We ran r2SCAN+D3(BJ)-ATM on Li4TiSnO6 (space group C2/m) and found that its V/N is 9.7 Å3/atom.

We ran PBEsol on SrLu2S4 (space group Fd-3m) (remark: doubtful) and found that its hole effective mass (harmonic mean over directions) is 0.963 m_e.

We ran HSE06 on GaAl3P3Sb (space group Pmm2) (remark: doubtful: it includes the strain energy of another functional's geometry) and found that its E_f is -0.51 eV per atom.

We ran HSE06 on Pb4As2ClBr (space group P2/m) and found that its V/N is 30.3 Å3/atom.